Calculated properties

We ran r²SCAN on BaRuZn3 in Imma and found that its Ba-site V_zz is -3.18 ×10²¹ V/m², its η_Q(Ba) is 0.15, its magnitude of C_Q(Ba) is 18.1 MHz, its position of the highest-frequency peak in the barium NQR spectrum is 9.11 MHz, its Ru-site V_zz is 4.03 ×10²¹ V/m² and its η_Q(Ru) is 0.02.

When Ca4ScPd5 in P4/mmm is calculated with r²SCAN, the Sc-site V_zz is 1.29 ×10²¹ V/m², the η_Q(Sc) is 0.00, the magnitude of C_Q(Sc) is 6.86 MHz and the position of the highest-frequency peak in the scandium NQR spectrum is 1.47 MHz.

When FeNi3 in Pmmn is calculated with r²SCAN, the Fe-site V_zz is -1.42 ×10²¹ V/m² and the η_Q(Fe) is 0.32.

We ran r²SCAN on NiBiAs in Pmn2_1 and found that its Ni-site V_zz is 0.76 ×10²¹ V/m², its η_Q(Ni) is 0.62, its magnitude of C_Q(Ni) is 2.96 MHz, its position of the highest-frequency peak in the nickel NQR spectrum is 1.57 MHz, its Bi-site V_zz is 22.8 ×10²¹ V/m² and its η_Q(Bi) is 0.54.

When uklonskovite (NaMg(SO4)F·2H2O) is calculated with r²SCAN, the Na-site V_zz is -0.90 ×10²¹ V/m², the η_Q(Na) is 0.35, the magnitude of C_Q(Na) is 2.26 MHz, the position of the highest-frequency peak in the sodium NQR spectrum is 1.15 MHz, the Mg-site V_zz is -0.98 ×10²¹ V/m² and the η_Q(Mg) is 0.70.

We ran r²SCAN on BaZrO3 (barium zirconate) in I4/mcm and found that its Ba-site V_zz is -0.25 ×10²¹ V/m², its η_Q(Ba) is 0.00, its magnitude of C_Q(Ba) is 1.45 MHz, its position of the highest-frequency peak in the barium NQR spectrum is 0.725 MHz, its Zr-site V_zz is 0.008 ×10²¹ V/m² and its η_Q(Zr) is 0.00.

When VMo4Al in C2/m is calculated with r²SCAN, the V-site V_zz is 0.66 ×10²¹ V/m², the η_Q(V) is 0.28, the magnitude of C_Q(V) is 0.828 MHz, the position of the highest-frequency peak in the vanadium NQR spectrum is 0.176 MHz, the Al-site V_zz is -0.79 ×10²¹ V/m² and the η_Q(Al) is 0.55.

When NbPd4Ge in C2/c is calculated with r²SCAN, the Nb-site V_zz is -1.49 ×10²¹ V/m², the η_Q(Nb) is 0.27, the magnitude of C_Q(Nb) is 11.5 MHz, the position of the highest-frequency peak in the niobium NQR spectrum is 1.91 MHz, the Ge-site V_zz is -4.63 ×10²¹ V/m² and the η_Q(Ge) is 0.26.

We ran r²SCAN on VNi14Ge in P4/mmm and found that its V-site V_zz is -1.12 ×10²¹ V/m², its η_Q(V) is 0.00, its magnitude of C_Q(V) is 1.41 MHz, its position of the highest-frequency peak in the vanadium NQR spectrum is 0.301 MHz, its Ge-site V_zz is -0.24 ×10²¹ V/m² and its η_Q(Ge) is 0.00.

When Sn5GeCl12 in C2/m is calculated with r²SCAN+rVV10, the Ge-site V_zz is 1.91 ×10²¹ V/m², the η_Q(Ge) is 0.02, the magnitude of C_Q(Ge) is 9.03 MHz and the position of the highest-frequency peak in the germanium NQR spectrum is 1.51 MHz.

When CaPt4Bi in F-43m is calculated with r²SCAN, the Ca-site V_zz is 0.00 ×10²¹ V/m² and the Bi-site V_zz is 0.00 ×10²¹ V/m².

When ScZr6Rh2 in C2/m is calculated with r²SCAN, the Sc-site V_zz is 1.65 ×10²¹ V/m², the η_Q(Sc) is 0.58, the magnitude of C_Q(Sc) is 8.76 MHz, the position of the highest-frequency peak in the scandium NQR spectrum is 1.81 MHz, the Rh-site V_zz is -4.85 ×10²¹ V/m² and the η_Q(Rh) is 0.13.

When Rh4Sn3Bi in Pm is calculated with r²SCAN, the Bi-site V_zz is 20.3 ×10²¹ V/m², the η_Q(Bi) is 0.48, the magnitude of C_Q(Bi) is 207 MHz and the position of the highest-frequency peak in the bismuth NQR spectrum is 33.8 MHz.

We ran r²SCAN on BaSr4Pd in C2/c and found that its Ba-site V_zz is -1.10 ×10²¹ V/m², its η_Q(Ba) is 0.00, its magnitude of C_Q(Ba) is 6.29 MHz, its position of the highest-frequency peak in the barium NQR spectrum is 3.14 MHz, its Pd-site V_zz is -1.52 ×10²¹ V/m² and its η_Q(Pd) is 0.61.

We ran r²SCAN on CaSbF6 in R-3 and found that its Ca-site V_zz is -0.47 ×10²¹ V/m², its η_Q(Ca) is 0.14, its magnitude of C_Q(Ca) is 0.466 MHz, its position of the highest-frequency peak in the calcium NQR spectrum is 0.100 MHz, its Sb-site V_zz is -0.69 ×10²¹ V/m² and its η_Q(Sb) is 0.01.

We ran r²SCAN on RuRhInSn in Pmmm and found that its In-site V_zz is 3.48 ×10²¹ V/m², its η_Q(In) is 0.90, its magnitude of C_Q(In) is 65.0 MHz, its position of the highest-frequency peak in the indium NQR spectrum is 10.1 MHz, its Sn-site V_zz is -5.53 ×10²¹ V/m² and its η_Q(Sn) is 0.45.

When CsLiAc2O4 in Cmcm is calculated with r²SCAN, the Cs-site V_zz is 8.30 ×10²¹ V/m², the η_Q(Cs) is 0.57, the magnitude of C_Q(Cs) is 0.689 MHz, the position of the highest-frequency peak in the cesium NQR spectrum is 0.143 MHz, the Li-site V_zz is -0.195 ×10²¹ V/m² and the η_Q(Li) is 0.77.

When CoPt(NH3)4(C2O4)2·4H2O in I222 is calculated with r²SCAN+U+rVV10, the N-site V_zz is -2.22 ×10²¹ V/m², the η_Q(N) is 0.28, the magnitude of C_Q(N) is 1.10 MHz, the position of the highest-frequency peak in the nitrogen NQR spectrum is 0.899 MHz, the Co-site V_zz is -10.6 ×10²¹ V/m² and the η_Q(Co) is 0.17.

When NaTbIn2Cl6 in P2_1/c is calculated with r²SCAN+rVV10, the Na-site V_zz is 0.137 ×10²¹ V/m², the η_Q(Na) is 0.83, the magnitude of C_Q(Na) is 0.345 MHz, the position of the highest-frequency peak in the sodium NQR spectrum is 0.191 MHz, the In-site V_zz is -1.34 ×10²¹ V/m² and the η_Q(In) is 0.12.

We ran r²SCAN+rVV10 on KYPo2 in R-3m and found that its K-site V_zz is -0.76 ×10²¹ V/m², its η_Q(K) is 0.00, its magnitude of C_Q(K) is 1.10 MHz, its position of the highest-frequency peak in the potassium NQR spectrum is 0.551 MHz, its Y-site V_zz is -0.189 ×10²¹ V/m² and its η_Q(Y) is 0.00.

When Rb4OICl in Cmcm is calculated with r²SCAN+rVV10, the O-site V_zz is 0.99 ×10²¹ V/m², the η_Q(O) is 0.07, the magnitude of C_Q(O) is 0.613 MHz, the position of the highest-frequency peak in the oxygen NQR spectrum is 0.184 MHz, the I-site V_zz is -4.21 ×10²¹ V/m² and the η_Q(I) is 0.34.

We ran r²SCAN+rVV10 on Ga2Te2BrCl in Cm and found that its Br-site V_zz is 41.3 ×10²¹ V/m², its η_Q(Br) is 0.04, its magnitude of C_Q(Br) is 308 MHz, its position of the highest-frequency peak in the bromine NQR spectrum is 154 MHz, its Cl-site V_zz is 18.6 ×10²¹ V/m² and its η_Q(Cl) is 0.00.

We ran r²SCAN on ErRhSn in P-62m and found that its Sn-site V_zz is -9.04 ×10²¹ V/m² and its η_Q(Sn) is 0.79.

We ran r²SCAN on AcZnIO6 in P312 and found that its Zn-site V_zz is 2.34 ×10²¹ V/m², its η_Q(Zn) is 0.00, its magnitude of C_Q(Zn) is 6.91 MHz, its position of the highest-frequency peak in the zinc NQR spectrum is 2.07 MHz, its Ac-site V_zz is -26.7 ×10²¹ V/m² and its η_Q(Ac) is 0.00.

We ran r²SCAN on Ag8In2Ga in C2/m and found that its In-site V_zz is -2.57 ×10²¹ V/m², its η_Q(In) is 0.23, its magnitude of C_Q(In) is 47.9 MHz, its position of the highest-frequency peak in the indium NQR spectrum is 7.95 MHz, its Ga-site V_zz is 0.75 ×10²¹ V/m² and its η_Q(Ga) is 0.26.

We ran r²SCAN+rVV10 on KNaIn2Cl8 in I-4 and found that its K-site V_zz is 0.024 ×10²¹ V/m², its η_Q(K) is 0.00, its magnitude of C_Q(K) is 0.036 MHz, its position of the highest-frequency peak in the potassium NQR spectrum is 0.018 MHz, its Na-site V_zz is 0.135 ×10²¹ V/m² and its η_Q(Na) is 0.00.

We ran r²SCAN on ScCo2NiC in P4/mmm and found that its C-site V_zz is -0.09 ×10²¹ V/m² and its η_Q(C) is 0.00.

We ran r²SCAN+U on AcCr4Am3O12 in Pm and found that its Ac-site V_zz is 29.1 ×10²¹ V/m² and its η_Q(Ac) is 0.05.

When Bi2CdGeO6 in P2_1/c is calculated with r²SCAN, the Cd-site V_zz is -8.42 ×10²¹ V/m², the η_Q(Cd) is 0.41, the Ge-site V_zz is 2.93 ×10²¹ V/m², the η_Q(Ge) is 0.90, the magnitude of C_Q(Ge) is 13.9 MHz and the position of the highest-frequency peak in the germanium NQR spectrum is 2.16 MHz.

When Zr3Ir2PdZnGa2 in Amm2 is calculated with r²SCAN, the Pd-site V_zz is 6.72 ×10²¹ V/m², the η_Q(Pd) is 0.17, the magnitude of C_Q(Pd) is 107 MHz, the position of the highest-frequency peak in the palladium NQR spectrum is 32.0 MHz, the Zn-site V_zz is 2.84 ×10²¹ V/m² and the η_Q(Zn) is 0.58.

When Ca2CoC4 in Ibam is calculated with r²SCAN, the Ca-site V_zz is -2.08 ×10²¹ V/m², the η_Q(Ca) is 0.75, the magnitude of C_Q(Ca) is 2.05 MHz, the position of the highest-frequency peak in the calcium NQR spectrum is 0.414 MHz, the Co-site V_zz is 3.60 ×10²¹ V/m² and the η_Q(Co) is 0.98.

When Ba2AgBiO6 in C2/m is calculated with r²SCAN, the Bi-site V_zz is -45.5 ×10²¹ V/m², the η_Q(Bi) is 0.07, the magnitude of C_Q(Bi) is 464 MHz and the position of the highest-frequency peak in the bismuth NQR spectrum is 77.4 MHz.